{"compound": "Ga-Zn-O in the amorphous phase (Ga:Zn at. ratio 1:2)", "system": "Zn atom (bonded to 4 O; 3.63 Å from the defect) at an O vacancy (charge +2; the missing O was bonded to 1 Ga and 2 Zn; nearest metals Zn at 2.3 Å, Zn at 2.6 Å, Ga at 2.9 Å, Zn at 3.1 Å and Zn at 3.1 Å)", "method": "LAK on r2SCAN geometries", "remark": "such values missed their lab check; a learned potential made the glass; the sign means little, as η is near 1", "⁶⁷Zn quadrupole coupling constant (C_Q) [MHz]": -27.5}
{"compound": "Ga-Zn-O in the amorphous phase (Ga:Zn at. ratio 1:5)", "system": "Zn atom (bonded to 4 O; 3.77 Å from the defect) at an O vacancy holding two H (charge 0; as two H on metals; the missing O was bonded to 4 Zn; nearest metals Zn at 1.6 Å, Zn at 2.1 Å, Zn at 2.1 Å, Zn at 2.7 Å and Zn at 3.5 Å)", "method": "HSE06 on r2SCAN geometries", "remark": "such values missed their lab check; a learned potential made the glass; includes a lasting rearrangement of the glass; the sign means little, as η is near 1", "⁶⁷Zn quadrupole coupling constant (C_Q) [MHz]": -18.5}
{"compound": "In-Zn-O in the amorphous phase (In:Zn at. ratio 1:5)", "system": "Zn atom (bonded to 4 O; 3.62 Å from the defect) at interstitial H (charge -1; as a hydroxyl; nearest metals Zn at 2.5 Å, Zn at 2.5 Å, Zn at 2.6 Å, Zn at 2.7 Å and In at 2.9 Å)", "method": "HSE06 on r2SCAN geometries", "remark": "such values missed their lab check; a learned potential made the glass; it may ionize in a larger cell; metals trap two of the electrons, and in HSE06 such forms are almost never as stable as charge +1; includes a lasting rearrangement of the glass", "⁶⁷Zn quadrupole coupling constant (C_Q) [MHz]": 24.5}